DFT results

Task: estimate the PBEsol result for NpPd₂Ge₂ (space group P4/nmm).
Answer: magnetic moment per atom 0.0 μB per atom

Q: What does PBE give for SrSn₂ (space group Fd-3m)?
A: The formation energy is -0.2 eV per atom.

Task: estimate the r2SCAN result for WBe₂ (space group Fd-3m).
Answer: density 10.76 g/cm³, formation energy ΔEcp relative to the most competing phases -101 meV/atom, cohesive energy Ec 5.51 eV per atom and Fermi-level density of states 0.10 per eV per atom
In the lab, WBe2 (P63/mmc) shows a density of 10.744 g/cm³ (X-ray density).

Q: What does r2SCAN+rVV10 give for RbClO₃ (rubidium chlorate) (space group R3m)?
A: The magnetic moment per atom is 0.0 μB per atom.

Task: estimate the r2SCAN+U+rVV10 result for Na2FeCl4 (space group Pbam).
Answer: formation energy -1.7 eV per atom

Q: What does r2SCAN+U give for Be₄Al₅Mo₃O₁₆ (space group Pm)?
A: The calculated smallest direct gap is 4.17 eV.

Task: estimate the r2SCAN+rVV10 result for β-zirconium nitride iodide.
Answer: formation energy -1.7 eV per atom

Q: What does r2SCAN give for Be₆CN₃ (space group R-3m)?
A: The cell volume per atom is 7 Å³/atom.

Task: estimate the r2SCAN+U result for Ba₂ScUO₆ (space group Fm-3m).
Answer: rigidity modulus 75 GPa and Young's modulus of elasticity 191 GPa

Q: What does r2SCANh give for AgMn₂FeSe₄ (space group I-42m)?
A: The energy gap at the r²SCANh level is 1.64 eV and the offset of the lowest direct bandgap above the fundamental bandgap with the r2SCANh hybrid functional is 0.27 eV.

Q: What does r2SCAN give for FeMoO₄Cl (space group P4/nmm)?
A: The magnetic moment per atom is 0.0 μB per atom.

Q: What does DD-r2SCANH with spin-orbit coupling give for Ba₃SbI₃ (space group Pm-3m)?
A: The calculated Eg is 1.8 eV.